transition-state theory on optB88-vdW//r2SCAN+rVV10 gives the reaction [C6H6N]* + Al(iBu)3 → iBu* + [C6H6N]Al(iBu)2* (Al(iBu)3 = triisobutylaluminium) at a full inhibitor layer of aniline (bound by aniline → C6H6N* + ½ H2; 1.9 per nm²) on bare Ru(0001) (1.57 nm² cell, gas at 10 Pa) (remark: not checked against measurements; a higher saddle may lie on the way; an unconfirmed saddle; the product can fall back, so it assumes a further step that takes 1 s; with estimated vibrations) a log10(r_net / s⁻¹) per site at 150 °C, competing reactions neglected of -7.7, a log10(r_net / s⁻¹) per site at 250 °C, competing reactions neglected of -6.2 and a log10(r_net / s⁻¹) per site at 350 °C, competing reactions neglected of -5.2.

transition-state theory on r2SCAN+rVV10 gives the reaction O-H* + Hf(MeCp)2Me(OMe) → O-Hf(MeCp)2Me* + MeOH (Hf(MeCp)2Me(OMe) = methoxo(methyl)bis(methylcyclopentadienyl)hafnium) at a full inhibitor layer of ethanol (bound by EtOH + OH* → C2H5O* + H2O; 5.9 per nm²) on OH-terminated amorphous HfO2 (6.7 OH nm⁻²) (supercell area 1.19 nm², p_gas = 10 Pa) (remark: not checked against measurements; a surface atom is drawn up, over an unknown barrier; an unconfirmed saddle; one patch of a glass that a learned potential made; with estimated vibrations) an Arrhenius activation energy referenced to the adsorbed state at 250 °C of 2.90 eV, a lg(A/s⁻¹) for the forward reaction of the adsorbed reactant, T = 250 °C of 10.8, a log10 of the rate constant from the adsorbed state in s⁻¹ at 250 °C of -17.1, a decadic logarithm of the reverse reaction rate constant, k in s⁻¹, at 250 °C of 5.2 and a log10 of the reactive uptake coefficient at 250 °C of -28.8.

transition-state theory on ωB97M-V//r2SCAN+rVV10 predicts that H2O adsorbed on a full inhibitor layer of ethanol (bound by EtOH + OH* → C2H5O* + H2O; 3.4 per nm²) on a-MoO3 surface (4.1 OH nm⁻²) representing the native oxide of molybdenum (supercell area 1.46 nm², p_gas = 10 Pa) (remark: r2SCAN+rVV10 missed its lab check on layers' densities and losses; one patch of a glass that a learned potential made) has a log10 of the fractional coverage of physisorbed or chemisorbed intact molecules in equilibrium with the gas at 250 °C, not counting reactions of -8.8.

transition-state theory on r2SCAN+rVV10 gives the reaction Mo(cht)(CO)3 → Mo(cht)(CO)2* + CO* (Mo(cht)(CO)3 = tricarbonyl(cycloheptatriene)molybdenum) at a full inhibitor layer of ethanol (bound by EtOH → C2H5O* + ½ H2; 6.7 per nm²), less one molecule per cell, on bare W(110) (1.48 nm² cell, gas at 10 Pa) (remark: not checked against measurements; a higher saddle may lie on the way; a spectator ligand has slipped on or left its metal; from a constrained structure, not a true saddle; the reference layer relaxed to a lower form; with estimated vibrations) a log10(r_net / s⁻¹) per site at 150 °C, competing reactions neglected of -21.7, a log10(r_net / s⁻¹) per site at 250 °C, competing reactions neglected of -18.4 and a log10(r_net / s⁻¹) per site at 350 °C, competing reactions neglected of -16.1.

transition-state theory on r2SCAN+rVV10 gives Mo(CO)6 adsorbed on a full inhibitor layer of butyltrihydroxysilane (bound by Si(nBu)(OH)3 → SiC4H11O3* + ½ H2; 5.6 per nm²), less one molecule per cell, on pristine TiN(100) (supercell area 1.78 nm², p_gas = 10 Pa) (remark: not checked against measurements; its electronic state is in doubt; with estimated vibrations) a log10 of the fractional coverage of physisorbed or chemisorbed intact molecules in equilibrium with the gas at 250 °C, not counting reactions of -7.3.

transition-state theory on r2SCAN+rVV10 predicts that the reaction O-[C3H9Si]* + AlHMe2 → O-AlHMe* + [C3H9Si]Me (AlHMe2 = hydridodimethylaluminium) at a full inhibitor layer of (dimethylamino)trimethylsilane (bound by SiMe3(NMe2) + H* → SiC3H9* + C2H7N; 2.8 per nm²), less one molecule per cell, on amorphous SiO2 with 4.1 OH per nm² (1.45 nm² cell, gas at 10 Pa) (remark: not checked against measurements; one patch of a glass that a learned potential made; the slab has a lower form; with estimated vibrations) has a lg(A/s⁻¹) for the forward reaction of the adsorbed reactant, T = 250 °C of 13.2 and a log10 of the rate constant from the adsorbed state in s⁻¹ at 250 °C of -2.6.

transition-state theory on r2SCAN+rVV10 predicts that the reaction [C6H6N]* + Ru(EtCp)(dmpd) → dmpd* + [C6H6N]Ru(EtCp) (Ru(EtCp)(dmpd) = (2,4-dimethylpentadienyl)(ethylcyclopentadienyl)ruthenium) at a full inhibitor layer of aniline (bound by aniline → C6H6N* + ½ H2; 5.4 per nm²) on bare Cu(111) (1.48 nm² cell, gas at 10 Pa) (remark: not checked against measurements; a surface atom is drawn up, over an unknown barrier; from a constrained structure, not a true saddle; the final products' energy is unknown; with estimated vibrations) has a log10(r_net / s⁻¹) per site at 150 °C, competing reactions neglected of -44.7, a log10(r_net / s⁻¹) per site at 250 °C, competing reactions neglected of -36.4 and a log10(r_net / s⁻¹) per site at 350 °C, competing reactions neglected of -30.8.

transition-state theory on r2SCAN+rVV10 predicts that the reaction N-H* + Ru(EtCp)2 → N-Ru(EtCp)* + EtCpH (Ru(EtCp)2 = bis(ethylcyclopentadienyl)ruthenium) at a full inhibitor layer of (3-aminopropyl)triethoxysilane (bound by APTES → SiC9H22NO3* + H*; 1.7 per nm²) on amorphous Si3N4 with 4.3 NH2 and 4.3 NH per nm² (1.16 nm² cell, gas at 10 Pa) (remark: not checked against measurements; an unconfirmed saddle; its edge-sharing tetrahedra may be unusually reactive; one patch of a glass that a learned potential made; the reference layer relaxed to a lower form; the separated products may be too high; the slab has a lower form; with estimated vibrations) has a log10(r_net / s⁻¹) per site at 150 °C, competing reactions neglected of -24.1, a log10(r_net / s⁻¹) per site at 250 °C, competing reactions neglected of -19.7 and a log10(r_net / s⁻¹) per site at 350 °C, competing reactions neglected of -16.8.

r2SCAN+rVV10 predicts that the reaction C8H11O2Si* + H* → C6H6 + C2H6O2Si* at a full inhibitor layer of trimethoxy(phenyl)silane (bound by SiPh(OMe)3 + H* → SiC8H11O2* + CH4O; 1.8 per nm²) on OH-terminated amorphous Al2O3 (7.2 OH nm⁻²) (A = 1.11 nm² per cell) (remark: one patch of a glass that a learned potential made; the slab has a lower form) has a q_Bader of the reacting O atom at the transition state of -1.69 e, a q_Bader of the reacting H atom at the transition state of 0.13 e, a q_Bader of the reacting Si atom at the transition state of 3.17 e and a q_Bader of the reacting C atom at the transition state of -0.12 e.

transition-state theory on optB88-vdW//r2SCAN+rVV10 predicts that the reaction MoO2Cl2 → MoOCl2(H)* + O* (in which the surface's Si-Ge bond parts, with what it took from the surface in brackets, with further changes of bonds) on Si0.5Ge0.5(100), with OH on each dimer's Si and H on its Ge, on alternate sides of the row (1.22 nm² cell, gas at 10 Pa) (remark: r2SCAN+rVV10 missed its lab check on sticking probabilities; a lower, reacted state exists; one random arrangement of the alloy; with estimated vibrations) has a log10 of the rate constant from the adsorbed state in s⁻¹ at 250 °C of 4.6.

transition-state theory on optB88-vdW//r2SCAN+rVV10 predicts that tetrakis(dimethylamido)hafnium adsorbed on a full inhibitor layer of aniline (bound by aniline → C6H6N* + ½ H2; 3.9 per nm²), less one molecule per cell, on 0.50 ML O/Mo(110) in the (2×1) phase (3-fold hollow sites) (A = 1.82 nm² per cell) (remark: not checked against measurements; with estimated vibrations) has a kB T² d ln k_des/dT for molecular desorption at 250 °C of 1.00 eV, a log10 of the rate constant for non-dissociative desorption in s⁻¹ at 150 °C of 7.1, a log10 of the rate constant for non-dissociative desorption in s⁻¹ at 250 °C of 9.4 and a log10 of the rate constant for non-dissociative desorption in s⁻¹ at 350 °C of 11.0.

optB88-vdW//r2SCAN+rVV10 gives the reaction O-H* + MoCl5 → O-MoCl4* + HCl at a full inhibitor layer of ethanol (bound by EtOH + OH* → C2H5O* + H2O; 3.4 per nm²) on amorphous WO3 with 4.1 OH per nm² (a model of tungsten's native oxide) (1.46 nm² cell) (remark: not checked against measurements; a surface atom is drawn up, over an unknown barrier; from a constrained structure, not a true saddle; one patch of a glass that a learned potential made; the products lie above the transition state) a transition-state energy referenced to the reactants at infinite separation of -0.70 eV and a TS energy on the inhibited surface relative to that on the uninhibited surface, each at its best site of -0.32 eV.